{"formula": "clean C54-TiSi₂(001) surface", "case": "reaction Mo(MeCp)(CO)2(NO) → Mo(MeCp)(CO)2* + NO* (Mo(MeCp)(CO)2(NO) = dicarbonyl(methylcyclopentadienyl)(nitrosyl)molybdenum), 1.57 nm² cell", "xc": "RPBE//r²SCAN+rVV10", "remark": "r2SCAN+rVV10 missed its lab check on barriers; from a constrained structure, not a true saddle; the adsorbed molecule has a nearly broken bond; the slab has a lower form", "ETS − EIS, with the adsorbed state as initial state (IS) [eV]": 0.01}
{"formula": "OH-terminated amorphous Ta₂O₅ (4.7 OH/nm²)", "case": "reaction O-H* + O-Hf(NMe2)3* → (O)2Hf(NMe2)2* + HNMe2 (later ligand exchange; following O-H* + Hf(NMe2)4 → O-Hf(NMe2)3* + HNMe2; the grafted Hf is bonded to one O and one OH of the surface), 1.27 nm² cell", "xc": "r²SCAN+rVV10", "remark": "this method missed its lab check on barriers; one patch of a glass that a learned potential made", "ΔE‡ (from the start of the path) [eV]": 0.79, "barrier for the back reaction of the adsorbed products [eV]": 1.22, "overall energy barrier including desorption (largest rise from any state to a later one) [eV]": 1.82}
{"formula": "Si(001)-(2×1):H surface with SB steps of the nonrebonded type, bare only at the reaction site", "case": "reaction GeH3* + H* → GeH2* + H2(g) (elimination from an adsorbed fragment; the group's H leaves with the other site's H) at two neighbouring atoms of a step's edge (Si-GeH3 and Si-H), 4.73 nm² cell", "xc": "HSE06-D3(BJ)//r²SCAN+rVV10", "remark": "not checked against measurements", "activation energy Ea [eV]": 2.29, "backward barrier from an intermediate [eV]": 0.18}
{"formula": "a-SiO₂ with a surface OH coverage of 4.1 per nm²", "case": "reaction O-H* + SiH3Cl → O-SiH2Cl* + H2, 1.45 nm² cell", "xc": "r²SCAN+rVV10", "remark": "this method missed its lab check on barriers; one patch of a glass that a learned potential made; the slab has a lower form", "ETS − EIS, with the adsorbed state as initial state (IS) [eV]": 1.15, "ΔE‡ relative to the separated reactants [eV]": 0.61}
{"formula": "amorphous TiO2 with 4.1 OH per nm²", "case": "reaction O-H* + SiMe2(NMe2)2 → O-SiMe2(NMe2)* + HNMe2 (SiMe2(NMe2)2 = bis(dimethylamino)dimethylsilane), 1.46 nm² cell", "xc": "r²SCAN+rVV10", "remark": "this method missed its lab check on barriers; one patch of a glass that a learned potential made; the saddle may be that of another motion", "ETS − EIS, with the adsorbed state as initial state (IS) [eV]": 0.35, "ΔE‡ relative to the separated reactants [eV]": -1.03}
{"formula": "otherwise H-covered 4H-SiC(000-1)", "case": "reaction CH3* + H* → CH2* + H2(g) (elimination from an adsorbed fragment; the group's H leaves with the other site's H) at two neighbouring top atoms (C-CH3 and C-H), 0.98 nm² cell", "xc": "r²SCAN+rVV10", "remark": "not checked against measurements", "Ea [eV]": 4.05, "transition-state energy relative to the adsorbed products [eV]": 0.17}
{"formula": "Si0.5Ge0.5(100)-(2×1), with one H on each dimer atom", "case": "reaction Ge-H* + aniline → Ge-NHPh* + H2, 1.22 nm² cell", "xc": "ωB97M-V//r²SCAN+rVV10", "remark": "r2SCAN+rVV10 missed its lab check on barriers; from a constrained structure, not a true saddle; one random arrangement of the alloy", "ETS − EIS, with the adsorbed state as initial state (IS) [eV]": 2.36, "ΔE‡ relative to the separated reactants [eV]": 1.88}
{"formula": "clean (111) surface of copper", "case": "reaction Hf(NEtMe)4 → Hf(NEtMe)3* + NEtMe* (Hf(NEtMe)4 = tetrakis(ethylmethylamido)hafnium), 1.48 nm² cell", "xc": "r²SCAN+rVV10", "remark": "this method missed its lab check on barriers", "ETS − EIS, with the adsorbed state as initial state (IS) [eV]": 0.41, "ΔE‡ relative to the separated reactants [eV]": -1.52}
{"formula": "otherwise hydrogen-covered germanium (001)-(2×1) surface", "case": "reaction C2H4(g) → C2H4* (addition to dangling bonds; one C atom bonds to each site) at the two atoms of one dimer (bare Ge and bare Ge), 2.56 nm² cell", "xc": "r²SCAN+rVV10", "remark": "this method missed its lab check on barriers", "surface reaction barrier from the adsorbed reactant, E_act [eV]": 0.27, "ΔETS with reactants at infinite separation as reference [eV]": -0.41, "reverse barrier height Eb,rev [eV]": 1.14}
{"formula": "bare TiN(100)", "case": "reaction phenol → C6H5O* + H* (by C-H scission, with the H going to the surface's N), 1.16 nm² cell", "xc": "r²SCAN+rVV10", "remark": "this method missed its lab check on barriers", "ETS − EIS, with the adsorbed state as initial state (IS) [eV]": 1.33, "ΔE‡ relative to the separated reactants [eV]": 0.21}
{"formula": "β-Si₃N₄(0001) passivated by 6.0 NH₂ and 6.0 NH per nm²", "case": "etch step (*N)2SiF2 + FNO(g) → (*N)SiF3 + *N(NO) (FNO breaking the Si-N back bond; once the site has reacted with 1 HF; the site also has a dative bond to *NH2), 1.50 nm² cell", "xc": "RPBE//r²SCAN+rVV10", "remark": "r2SCAN+rVV10 missed its lab check on barriers; a lower path may exist", "forward activation barrier starting from the adsorbed reactant [eV]": 1.31, "saddle-point energy relative to the separated reactants [eV]": 1.28, "transition-state energy relative to the final state, ETS − EFS [eV]": 0.55, "overall barrier (largest rise from any state to a later one) [eV]": 1.31}
{"formula": "clean (110) surface of tungsten", "case": "reaction [C4H10O3P]H* + MoCl5 → [C4H10O3P]MoCl4* + HCl at a full inhibitor layer of butylphosphonic acid (bound by BuPO3H2 → PC4H10O3* + ½ H2; 5.4 per nm²), 1.48 nm² cell", "xc": "rev-vdW-DF2//r²SCAN+rVV10", "remark": "not checked against measurements; from a constrained structure, not a true saddle; the adsorbed precursor is ionized, so this holds only at about one per cell", "ETS − EIS, with the adsorbed state as initial state (IS) [eV]": 2.81}